| crystal | symmetry | system | method | remark | result |
|---|---|---|---|---|---|
| Pb2CdSTe2 | P-3m1, No. 164 | (11-20) face, film 6.5 angstroms in thickness | EV93 | - | ionisation energy 4.2 eV |
| Ti6IrCo intermetallic | I4/mmm, No. 139 | (100) face, film 10.6 angstroms in thickness | DFT (PBEsol) | - | magnetic moment per atom 0.0 μB per atom |
| Ga2Al2NP3 | P3m1, No. 156 | - | SCAN+rVV10 | - | hole effective mass (harmonic mean over directions) 0.335 m_0 |
| Bi2O2Te (bismuth oxytelluride) | I4/mmm, No. 139 | Ru incorporated on the Bi sublattice (RuBi), 1 out of 10 | PBEsol+DMFT | - | largest local d moment surviving at long times in the paramagnet 1.011 Bohr magnetons; largest instantaneous d-electron local moment 1.714 Bohr magnetons |
| Au2Ag3 intermetallic | R-3m, No. 166 | (10-11) face, film 9.9 angstroms in thickness | DFT-LDA | - | DOS near EF (about ±0.2 eV) 0.313 states/eV per atom |
| TaNb2WS2O6 | Cm, No. 8 | - | rev-vdW-DF2 | - | volume 14 Å3/atom |
| MnPd4Cu4 intermetallic | - | (110)-oriented film, ca. 11 Å thick, in the ordered crystal's own setting | vdW-DF2 | - | magnetic moment per atom 0.5 μB per atom |
| tungsten titanium molybdenum sulfide (WTiMo2S8) | P3m1, No. 156 | neutral S vacancy (VS) (site 7 of 8), 36-atom simulation cell, with respect to the elemental phases | r2SCAN meta-GGA | doubtful: it includes the strain energy of another functional's geometry | formation energy E_f 3.1 eV |
| hP12-tungsten diboride | - | Bi incorporated on the W sublattice (BiW), 1 out of 16 | DFT (PBEsol) | - | DOS near EF (about ±0.4 eV) 0.281 states/eV per atom |
| BaCaFeN2 | C2/m | (010) surface, 9.9 Å film | HSE06 hybrid DFT | not the ground state | E_vac − EF 2.8 eV |
| Ba2FeTaO6 (barium iron tantalate) | Fm-3m, No. 225 | - | PBEsol+DMFT | not the ground state | largest local d moment surviving at long times in the paramagnet 4.716 Bohr magnetons; largest instantaneous d-electron local moment 4.743 Bohr magnetons |
| Cr3Rh4 intermetallic | I4/mmm, No. 139 | (100) face, film 5.3 angstroms in thickness | DFT (PBEsol) | doubtful: the cells may differ in a second way, such as a distortion that only some of them made, so their differences needn't come from the stated change | surface energy γ 2.8 J m⁻² |
| hexagonal cesium vanadium trichloride | P63/mmc, No. 194 | (11-20) face, film 14.4 angstroms in thickness | r2SCAN+rVV10 | not the ground state; doubtful: it includes the strain energy of another functional's geometry | surface energy γ 0.3 J m⁻² |
| scandium rhodium silicide (ScRh2Si2) | I4/mmm, No. 139 | (100) face, film 5.9 angstroms in thickness | BLYP | - | E_vac − EF 4.1 eV |
| Ru2Ir intermetallic | P-3m1, No. 164 | (10-10) face, film 7.0 angstroms in thickness | r2SCAN meta-GGA | - | E_vac − EF 5.0 eV |
| Pt4In7Fe | Amm2 | middle pair | TM | - | DOS near EF (about ±0.4 eV) 0.501 states/eV per atom; spin polarization near the Fermi level -29.54 %; net μ_spin per cell 6.099 Bohr magnetons; largest on-site spin moment 3.143 Bohr magnetons |
| trigonal potassium hexafluorogermanate | - | neutral F vacancy (VF), cell size N_atoms = 27 | vdW-DF-cx | - | net μ_spin per cell 1 Bohr magnetons |
| TaWMo4P6 | P1 | neutral Mo vacancy (site 2 of 4), 36-atom cell | HSE06 hybrid DFT | - | DOS near EF (about ±0.4 eV) 0.310 states/eV per atom |
| Mg5SeTe4 | I-4m2 | - | DD-RSH-CAM | - | computed band gap 3.6 eV |
| Pd5Se4 | P21/c | - | DFT-LDA | - | DOS near EF (about ±0.4 eV) 0.430 states/eV per atom |
| K2NaCoN6O12 | Fm-3, No. 202 | neutral H interstitial defect (H_{i}), cell size N_atoms = 44 | r2SCAN+rVV10 | - | net μ_spin per cell 1 Bohr magnetons; largest on-site spin moment 0.248 Bohr magnetons |
| θ-Al2O3 | C2/m | Mo substituting for Al (6-fold site), 1 in 12 | DFT-LDA | doubtful: differences from other cells or methods may come from unequal k-meshes, smearings or other settings | largest on-site spin moment 2.849 Bohr magnetons |
| Hf2TiNi2 | C2/m | Pd substituting for Ni, 1 in 14 | r2SCAN meta-GGA | doubtful: the cells may differ in a second way, such as a distortion that only some of them made, so their differences needn't come from the stated change | unit-cell parameter b 8.564 Å; change in average atomic volume 1.070 % |
| Ca6Pd2Ge | P-62m | (10-10) surface, 6.7 Å film | BEEF-vdW | - | DOS near EF (about ±0.2 eV) 0.999 states/eV per atom |